| crystal | system | theory | expectation value of the S² operator with the atoms 0.5 Å apart | expectation value of the S² operator with the atoms 0.6 Å apart | expectation value of the S² operator with the atoms 0.7 Å apart | expectation value of the S² operator with the atoms 0.8 Å apart | expectation value of the S² operator with the atoms 0.9 Å apart | expectation value of the S² operator with the atoms 1 Å apart |
|---|---|---|---|---|---|---|---|---|
| Na–Br pair (neutral atoms, isolated) | most stable electronic state found within the spin-unrestricted approach | scalar-relativistic r2SCAN | 0.00 | 0.00 | 0.00 | 0.00 | 0.00 | 0.00 |